Computed values

1. hexagonal In1 Mg3 (P63/mmc), structure optimized with r2SCAN: PBEsol + Boltzmann transport with a constant mean free path (remark: the same calculation in r2SCAN missed its lab check; the mean Hall coefficient's sign depends on the scattering that is assumed) ordinary Hall effect (OHE) coefficient in a weak a-axis magnetic field at 295 K (negative for electrons) -1.19 ×10⁻¹⁰ m³/C, normal Hall coefficient at 295 K in a weak magnetic field parallel to c (negative for n-type conduction) -3.34 ×10⁻¹⁰ m³/C, orientationally averaged weak-field ordinary Hall coefficient at 295 K -1.91 ×10⁻¹⁰ m³/C
2. L10 CuAu (P4/mmm), r2SCAN structure: PBEsol + Boltzmann transport with a constant mean free path (remark: the same calculation in r2SCAN missed its lab check; the lattice has imaginary phonons at 295 K in one or more functionals) ordinary Hall effect (OHE) coefficient in a weak a-axis magnetic field at 295 K (negative for electrons) -0.542 ×10⁻¹⁰ m³/C, normal Hall coefficient at 295 K in a weak magnetic field parallel to c (negative for n-type conduction) -0.575 ×10⁻¹⁰ m³/C, orientationally averaged weak-field ordinary Hall coefficient at 295 K -0.553 ×10⁻¹⁰ m³/C
3. SrRh2Ge2 (I4/mmm), r2SCAN structure: r²SCAN with spin–orbit coupling + Boltzmann transport with a constant mean free path (remark: the same calculation in r2SCAN missed its lab check; the mean Hall coefficient's sign depends on the scattering that is assumed) ordinary Hall effect (OHE) coefficient in a weak a-axis magnetic field at 295 K (negative for electrons) 3.05 ×10⁻¹⁰ m³/C, normal Hall coefficient at 295 K in a weak magnetic field parallel to c (negative for n-type conduction) -9.93 ×10⁻¹⁰ m³/C, orientationally averaged weak-field ordinary Hall coefficient at 295 K -1.27 ×10⁻¹⁰ m³/C
4. hexagonal Al1 Lu1 Pd1 (P-62m), structure optimized with r2SCAN: HSE06 + Boltzmann transport with a constant relaxation time (remark: the same calculation in r2SCAN missed its lab check on Hall coefficients for a constant mean free path; so anisotropic that a polycrystal's value can lie far from the mean) ordinary Hall effect (OHE) coefficient in a weak a-axis magnetic field at 295 K (negative for electrons) 2.01 ×10⁻¹⁰ m³/C, normal Hall coefficient at 295 K in a weak magnetic field parallel to c (negative for n-type conduction) 1.48 ×10⁻¹⁰ m³/C, orientationally averaged weak-field ordinary Hall coefficient at 295 K 1.83 ×10⁻¹⁰ m³/C
5. orthorhombic Sn3 Ti2 (Cmce), geometry optimized at the r²SCAN level, axis convention a < c < b: LAK + Boltzmann transport with a constant relaxation time (remark: the same calculation in r2SCAN missed its lab check on Hall coefficients for a constant mean free path; the mean Hall coefficient's sign depends on the scattering that is assumed; so anisotropic that a polycrystal's value can lie far from the mean) ordinary Hall effect (OHE) coefficient in a weak a-axis magnetic field at 295 K (negative for electrons) -2.57 ×10⁻¹⁰ m³/C, ordinary Hall coefficient for B ∥ b and ωcτ ≪ 1 at 295 K (RH < 0 for electrons) -2.25 ×10⁻¹⁰ m³/C, normal Hall coefficient at 295 K in a weak magnetic field parallel to c (negative for n-type conduction) -14.3 ×10⁻¹⁰ m³/C, orientationally averaged weak-field ordinary Hall coefficient at 295 K -6.36 ×10⁻¹⁰ m³/C
6. D019 MoIr3, structure optimized with r2SCAN: HSE06 + Boltzmann transport with a constant relaxation time (remark: the same calculation in r2SCAN missed its lab check on Hall coefficients for a constant mean free path; a component's sign depends on the scattering that is assumed) ordinary Hall effect (OHE) coefficient in a weak a-axis magnetic field at 295 K (negative for electrons) 1.68 ×10⁻¹⁰ m³/C, normal Hall coefficient at 295 K in a weak magnetic field parallel to c (negative for n-type conduction) 3.74 ×10⁻¹⁰ m³/C, orientationally averaged weak-field ordinary Hall coefficient at 295 K 2.37 ×10⁻¹⁰ m³/C
7. C49 ZrSi2, after r2SCAN structural relaxation, unit cell with c < a < b: HSE06 + Boltzmann transport with a constant relaxation time (remark: the same calculation in r2SCAN missed its lab check on Hall coefficients for a constant mean free path; a component's sign depends on the scattering that is assumed; so anisotropic that a polycrystal's value can lie far from the mean) ordinary Hall effect (OHE) coefficient in a weak a-axis magnetic field at 295 K (negative for electrons) -15.5 ×10⁻¹⁰ m³/C, ordinary Hall coefficient for B ∥ b and ωcτ ≪ 1 at 295 K (RH < 0 for electrons) -1.17 ×10⁻¹⁰ m³/C, normal Hall coefficient at 295 K in a weak magnetic field parallel to c (negative for n-type conduction) -19.8 ×10⁻¹⁰ m³/C, orientationally averaged weak-field ordinary Hall coefficient at 295 K -12.1 ×10⁻¹⁰ m³/C
8. tetragonal Ni2 P2 Y1 (I4/mmm), structure optimized with r2SCAN: PBEsol + Boltzmann transport with a constant mean free path (remark: the same calculation in r2SCAN missed its lab check) ordinary Hall effect (OHE) coefficient in a weak a-axis magnetic field at 295 K (negative for electrons) 2.67 ×10⁻¹⁰ m³/C, normal Hall coefficient at 295 K in a weak magnetic field parallel to c (negative for n-type conduction) 3.31 ×10⁻¹⁰ m³/C, orientationally averaged weak-field ordinary Hall coefficient at 295 K 2.88 ×10⁻¹⁰ m³/C
9. Sn4As3 (R-3m), r2SCAN structure: HSE06 + Boltzmann transport with a constant relaxation time (remark: the same calculation in r2SCAN missed its lab check on Hall coefficients for a constant mean free path; without dispersion, so weakly bound layers or chains may lie too far apart; the mean Hall coefficient's sign depends on the scattering that is assumed) ordinary Hall effect (OHE) coefficient in a weak a-axis magnetic field at 295 K (negative for electrons) -1.56 ×10⁻¹⁰ m³/C, normal Hall coefficient at 295 K in a weak magnetic field parallel to c (negative for n-type conduction) -3.50 ×10⁻¹⁰ m³/C, orientationally averaged weak-field ordinary Hall coefficient at 295 K -2.20 ×10⁻¹⁰ m³/C
10. delta-Ga, structure optimized with r2SCAN: r²SCAN with spin–orbit coupling + Boltzmann transport with a constant mean free path (remark: the same calculation in r2SCAN missed its lab check; the mean Hall coefficient's sign depends on the scattering that is assumed) ordinary Hall effect (OHE) coefficient in a weak a-axis magnetic field at 295 K (negative for electrons) -0.367 ×10⁻¹⁰ m³/C, normal Hall coefficient at 295 K in a weak magnetic field parallel to c (negative for n-type conduction) -0.879 ×10⁻¹⁰ m³/C, orientationally averaged weak-field ordinary Hall coefficient at 295 K -0.538 ×10⁻¹⁰ m³/C
11. orthorhombic La2 Sn1 Zn5 (Cmcm), geometry optimized at the r²SCAN level, axis convention a < c < b: LAK + Boltzmann transport with a constant relaxation time (remark: the same calculation in r2SCAN missed its lab check on Hall coefficients for a constant mean free path; the mean Hall coefficient's sign depends on the scattering that is assumed; so anisotropic that a polycrystal's value can lie far from the mean) ordinary Hall effect (OHE) coefficient in a weak a-axis magnetic field at 295 K (negative for electrons) -5.01 ×10⁻¹⁰ m³/C, ordinary Hall coefficient for B ∥ b and ωcτ ≪ 1 at 295 K (RH < 0 for electrons) 2.42 ×10⁻¹⁰ m³/C, normal Hall coefficient at 295 K in a weak magnetic field parallel to c (negative for n-type conduction) 8.44 ×10⁻¹⁰ m³/C, orientationally averaged weak-field ordinary Hall coefficient at 295 K 1.95 ×10⁻¹⁰ m³/C
12. WC-type MoC, structure optimized with r2SCAN: PBEsol + Boltzmann transport with a constant mean free path (remark: the same calculation in r2SCAN missed its lab check) ordinary Hall effect (OHE) coefficient in a weak a-axis magnetic field at 295 K (negative for electrons) 3.91 ×10⁻¹⁰ m³/C, normal Hall coefficient at 295 K in a weak magnetic field parallel to c (negative for n-type conduction) 5.02 ×10⁻¹⁰ m³/C, orientationally averaged weak-field ordinary Hall coefficient at 295 K 4.28 ×10⁻¹⁰ m³/C